Computed values

Within rev-vdW-DF2, tetragonal GeO<sub>2</sub>Pb (#129) (remark: doubtful) is found to have a hole effective mass (harmonic mean over directions) of 1.075 m₀.
Within PBEsol, hexagonal N<sub>8</sub>Si<sub>3</sub>Zr<sub>3</sub> (#174) (remark: doubtful) is found to have a hole effective mass (harmonic mean over directions) of 3.219 m₀.
Within LDA, nitratine (NaNO3) (R-3c) (at 2 GPa) (remark: doubtful) is found to have a hole effective mass (harmonic mean over directions) of 6.223 m₀.
orthorhombic N<sub>2</sub>O<sub>3</sub>Ti<sub>3</sub> (#36) (under biaxial strain of +0.8% in the (001) plane) was studied in SCAN, where its hole effective mass (harmonic mean over directions) equals 1.682 m₀.